Calculated properties

1. diamond (C), silver on a lattice site (Ag_C), charge 0, spin 3/2, about Td symmetry, nucleus: Ag with 12 C at 1.90 to 2.58 Å, part of the defect and with the most spin: DD-PBE0 on HSE06 geometries (remark: transition-metal guests' couplings missed their lab check; the orbital term is left out, and may be large) axial ¹⁰⁷Ag hyperfine coupling b (A∥ = a + 2b) 0.00 MHz